DFT results

Formula & System & Method & Remark & Result \\
\hline
bare Ru(0001) surface & reaction [C4H9S]* + Ru(acac)3 → acac* + [C4H9S]Ru(acac)2 (Ru(acac)3 = tris(acetylacetonato)ruthenium) at a full inhibitor layer of butanethiol (bound by BuSH → C4H9S* + ½ H2; 5.7 per nm²), less one molecule per cell,, 1.57 nm² cell & optB88-vdW//r²SCAN+rVV10 & not checked against measurements; a structure isn't fully relaxed; a surface atom is drawn up, over an unknown barrier; from a constrained structure, not a true saddle & transition-state level, with the zero of energy at the separated reactants 5.03 eV; barrier height measured from the adsorbed state 6.36 eV \\
clean TiN (100) facet & reaction [C8H17O3P]H* + Ru(EtCp)2 → [C8H17O3P]Ru(EtCp)* + EtCpH (Ru(EtCp)2 = bis(ethylcyclopentadienyl)ruthenium) at a full inhibitor layer of octylphosphonic acid (bound by OctPO3H2 → PC8H18O3* + ½ H2; 5.0 per nm²), 1.78 nm² cell & r²SCAN+rVV10 & not checked against measurements; from a constrained structure, not a true saddle & transition-state level, with the zero of energy at the separated reactants 7.71 eV \\
amorphous Al$_{2}$O$_{3}$ with 7.2×10¹⁴ OH/cm² & reaction [C6H5N]H* + InMe3 → [C6H5N]InMe2* + CH4 (InMe3 = trimethylindium) at a full inhibitor layer of aniline (bound by aniline + OH* → C6H6N* + H2O; 4.5 per nm²), less one molecule per cell,, 1.11 nm² cell & HSE06-D3(BJ)//r²SCAN+rVV10 & not checked against measurements; one patch of a glass that a learned potential made; the slab has a lower form & transition-state level, with the zero of energy at the separated reactants 0.43 eV; barrier height measured from the adsorbed state 1.58 eV; ΔE$_{r}$ for forming the adsorbed products from the non-interacting reactants -0.85 eV; reaction energy from the separated reactants to the separated products -0.99 eV \\
clean amorphous HfO$_{2}$ & reaction Ru(tmm)(CO)3 → Ru(tmm)(CO)2* + CO (Ru(tmm)(CO)3 = tricarbonyl(trimethylenemethane)ruthenium) at a full inhibitor layer of butanethiol (bound by BuSH → C4H9S* + H*; 0.8 per nm²), 1.19 nm² cell & optB88-vdW//r²SCAN+rVV10 & not checked against measurements; from a constrained structure, not a true saddle; one patch of a glass that a learned potential made & transition-state level, with the zero of energy at the separated reactants 0.81 eV; barrier height measured from the adsorbed state 2.03 eV; ΔE$_{TS}$ = E$_{TS}$(with inhibitor) − E$_{TS}$(without inhibitor), best site on each surface 0.68 eV \\
bare Cu(111) surface & reaction [C6H6N]* + Hf(MeCp)2Me2 → Me* + [C6H6N]Hf(MeCp)2Me (Hf(MeCp)2Me2 = dimethylbis(methylcyclopentadienyl)hafnium) at a full inhibitor layer of aniline (bound by aniline → C6H6N* + ½ H2; 5.4 per nm²), 1.48 nm² cell & optB88-vdW//r²SCAN+rVV10 & not checked against measurements; a surface atom is drawn up, over an unknown barrier; an inhibitor lifts off the surface, over an unknown barrier; an unconfirmed saddle & transition-state level, with the zero of energy at the separated reactants 0.88 eV; barrier height measured from the adsorbed state 1.57 eV \\
bare Mo(110) & reaction [C4H11O3Si]H* + MoCl5 → [C4H11O3Si]MoCl4* + HCl at a full inhibitor layer of butyltrihydroxysilane (bound by Si(nBu)(OH)3 → SiC4H11O3* + ½ H2; 5.2 per nm²), 1.54 nm² cell & optB88-vdW//r²SCAN+rVV10 & not checked against measurements; an unconfirmed saddle; the reference layer relaxed to a lower form & transition-state level, with the zero of energy at the separated reactants -0.09 eV \\
OH-terminated a-WO$_{3}$ (4.1 OH/nm²) as a model for tungsten native oxide & reaction Ru(tmm)(CO)3 → Ru(tmm)(CO)2* + CO (Ru(tmm)(CO)3 = tricarbonyl(trimethylenemethane)ruthenium) at a full inhibitor layer of 3-hexyne (bound by hexyne + H* → C6H11*; 2.7 per nm²), 1.46 nm² cell & r²SCAN+rVV10 & not checked against measurements; from a constrained structure, not a true saddle; one patch of a glass that a learned potential made & transition-state level, with the zero of energy at the separated reactants 1.52 eV; barrier height measured from the adsorbed state 2.22 eV; ΔE$_{TS}$ = E$_{TS}$(with inhibitor) − E$_{TS}$(without inhibitor), best site on each surface 0.59 eV \\
bare Co(0001) surface & reaction HfCp2Cl2 → C10H9Cl2Hf* + H* (by C-H scission; HfCp2Cl2 = dichlorobis(cyclopentadienyl)hafnium), 0.84 nm² cell & r²SCAN+rVV10 & this method missed its lab check on barriers & transition-state level, with the zero of energy at the separated reactants -1.11 eV \\
wz-CoO(0001) with 5.7 bridging OH nm⁻², as a model of the native oxide on cobalt & reaction HfCl4 → HfCl3* + Cl* at a full inhibitor layer of butylphosphonic acid (bound by BuPO3H2 → PC4H10O3* + H*; 2.8 per nm²), 1.40 nm² cell & optB88-vdW//r²SCAN+rVV10 & not checked against measurements; a higher saddle may lie on the way; from a constrained structure, not a true saddle; this method nearly closes the oxide's gap & transition-state level, with the zero of energy at the separated reactants -1.14 eV; barrier height measured from the adsorbed state 0.51 eV; ΔE$_{TS}$ = E$_{TS}$(with inhibitor) − E$_{TS}$(without inhibitor), best site on each surface 1.42 eV \\
bare W(110) & reaction ZrCp(NMe2)3 → C11H22N3Zr* + H* (by C-H scission; ZrCp(NMe2)3 = (cyclopentadienyl)tris(dimethylamido)zirconium) at a full inhibitor layer of (dimethylamino)trimethylsilane (bound by SiMe3(NMe2) → SiC5H14N* + ½ H2; 2.0 per nm²), less one molecule per cell,, 1.48 nm² cell & rev-vdW-DF2//r²SCAN+rVV10 & not checked against measurements; an unconfirmed saddle & transition-state level, with the zero of energy at the separated reactants -1.35 eV; barrier height measured from the adsorbed state 0.43 eV; ΔE$_{TS}$ = E$_{TS}$(with inhibitor) − E$_{TS}$(without inhibitor), best site on each surface 1.61 eV \\
amorphous SiO$_{2}$ with 4.1×10¹⁴ OH/cm² & reaction O-H* + Mo(MeCp)(CO)2(NO) → O-Mo(CO)2(NO)* + MeCpH (Mo(MeCp)(CO)2(NO) = dicarbonyl(methylcyclopentadienyl)(nitrosyl)molybdenum) at a full inhibitor layer of (dimethylamino)trimethylsilane (bound by SiMe3(NMe2) + H* → SiC3H9* + C2H7N; 2.8 per nm²), less one molecule per cell,, 1.45 nm² cell & optB88-vdW//r²SCAN+rVV10 & not checked against measurements; from a constrained structure, not a true saddle; one patch of a glass that a learned potential made; the slab has a lower form & transition-state level, with the zero of energy at the separated reactants 0.24 eV; barrier height measured from the adsorbed state 1.19 eV; ΔE$_{TS}$ = E$_{TS}$(with inhibitor) − E$_{TS}$(without inhibitor), best site on each surface -0.19 eV \\
(0001) facet of wurtzite-type ZnO bearing 5.6 bridging hydroxyl (OH) groups per square nanometer & reaction HfCl4 → HfCl3* + Cl* at a full inhibitor layer of aniline (bound by aniline + OH* → C6H6N* + H2O; 4.9 per nm²), less one molecule per cell,, 1.44 nm² cell & HSE06-D3(BJ)//r²SCAN+rVV10 & not checked against measurements; from a constrained structure, not a true saddle; the polar slab has an unscreened field; the top may be a constrained point on the way into the layer & transition-state level, with the zero of energy at the separated reactants 0.32 eV \\